Compound & Symmetry & System & Theory & Remark & Result \\
\hline
Ca3YAu4 & Im-3m & neutral Au-on-Ca antisite, 32-atom cell, from the pure elements & BEEF-vdW & doubtful: it includes the strain energy of another functional's geometry & defect formation energy 0.72 eV \\
Y₄Ga₂O(100) surface & I4/mmm & film thickness 4.5 Å & r²SCAN & - & ionisation energy 2.65 eV \\
H3OBr & R3m & sheet, 1 layer & HSEsol & - & calculated energy band gap 6.47 eV \\
Fe2Ir3Zn & P4/mmm & - & PET-OMat-S (machine-learned potential) & - & lowest Γ-point phonon frequency excluding acoustic modes (imaginary reported as negative) 73.09 cm⁻¹ \\
Ga₃AlB₃N₇ & R3m & - & SevenNet-0 (machine-learned potential) & - & formation enthalpy -0.60 eV atom⁻¹ \\
chalcopyrite copper gallium telluride & I-42d & substitutional Co on the Cu site, on 1 of 8 sublattice sites & r2SCAN+rVV10 & - & net spin magnetisation per cell 2 μ_B; largest local spin magnetic moment μ_spin 1.858 μ_B \\
FeCo₄Ni₄(001) surface & I4/mmm & film thickness 5.2 Å & DFT-LDA & - & electron work function 4.72 eV \\
In₃Al₂N₃As₂ & Cm & neutral F interstitial defect, 30-atom supercell, referenced to the pure elements & vdW-DF-cx & doubtful: it includes the strain energy of another functional's geometry & defect formation energy -2.89 eV \\
Hf₄VC₅(110) surface & I4/mmm & film thickness 9.1 Å & r2SCAN+SOC & - & density of states within about 0.2 eV of the Fermi energy 0.225 states/eV per atom \\
L10 CoPt & - & substitutional Mn on the Pt site, on 1 of 16 sublattice sites & r²SCAN & - & density of states within about 0.4 eV of the Fermi energy 0.844 states/eV per atom; near-EF spin polarization -63.71 %; net spin magnetisation per cell 41.88 μ_B; largest local spin magnetic moment μ_spin 3.695 μ_B \\
TiCoNiZn & I-4m2 & - & r²SCAN & - & lattice parameter a 3.888 Å; lattice parameter c 6.377 Å \\
LiLuTe₂(11-20) surface & R-3m & film thickness 18.9 Å & DFT-LDA & doubtful: it includes the strain energy of another functional's geometry & specific surface energy 0.73 J/m^2 \\